Calculated properties

When HfZrN2 [P-6m2] (-1.5% biaxial strain in the (0001) plane) is calculated with PET-MAD-S 1.6 (machine-learned potential), the volume per atom is 11 A^3/atom.
When tetragonal ordered Ba0.5Ca0.5SnO3 [P4/mmm, no. 123] is calculated with rigid-ion Morse (force field), the volume per atom is 13 A^3/atom.
We ran DFT (PBEsol) on orthorhombic GeHf2O6 [C222, no. 21] and found that its volume per atom is 22 A^3/atom.
When orthorhombic ordered SnW0.5Mo0.5Se4 [Imm2, no. 44] is calculated with r²SCAN+rVV10, the volume per atom is 23 A^3/atom.